{"formula": "Rb2InBiI6", "sg": "R3", "xc": "r2SCAN0", "computed Eg [eV]": 2.3}
{"formula": "K4AgCl5", "sg": "I4", "case": "(100) surface, 19.1 Å film", "xc": "DFT-PBEsol", "remark": "doubtful: this method may have relaxed the cell to another structure than the given one", "computed Eg [eV]": 2.9}
{"formula": "(010)-oriented AsIn5PSb3 surface", "sg": "Imm2", "case": "8.9 Å slab", "xc": "DFT (LDA)", "computed Eg [eV]": 0.5}
{"formula": "(001)-oriented SnTa surface", "sg": "P2_13", "case": "10.8 Å slab", "xc": "optB88-vdW", "computed Eg [eV]": 0.0}
{"formula": "Al2As2GaInP2", "sg": "Pmm2", "xc": "DFT-PBEsol", "computed Eg [eV]": 1.0}
{"formula": "(10-10)-oriented GeHfRh surface", "sg": "P-62m", "case": "5.7 Å slab", "xc": "DFT-PBEsol", "computed Eg [eV]": 0.0}
{"formula": "Al3Nb2Ru", "case": "(10-10) thin film, thickness: approx. 13 Å, indexing: ordered cell, substitution: Ti for outermost Al", "xc": "DFT-HSE06", "computed Eg [eV]": 0.0}
{"formula": "AlCu", "case": "(010) thin film, thickness: approx. 8 Å, indexing: ordered cell, substitution: In for outermost Al", "xc": "DFT-HSE06", "computed Eg [eV]": 0.0}